DFT results

formula, space group, method, formation energy [eV atom⁻¹]
strontium platinum sulfide (SrPt2S4), No. 11, r2SCAN, -0.97
rubidium chromium sulfide (Rb5Cr2S6), No. 15, r2SCAN+rVV10, -1.19